Computed values

orthorhombic V₃C in Pnma by SevenNet-0 (machine-learned potential) => atomic volume 11 Å³/atom